DFT results

Compound; System; Method; Remark; Length of the shortest ruthenium–ruthenium bond [angstrom]; Largest bonded Ru–Ru distance [angstrom]; Ru(surface)-Cl(adsorbate) bond distance [angstrom]
clean Ru(0001); "surface Ru atom (bonded to 9 Ru, and to Cl of the adsorbate; level with the adsorbate-free surface's top heavy atom; one of 5 alike) beside reacted WOCl4 (split into Cl3OW (on Ru) and Cl (on Ru)), coverage 0.99 per nm²"; r2SCAN+rVV10; other products may be lower; 2.56; 2.73; 2.51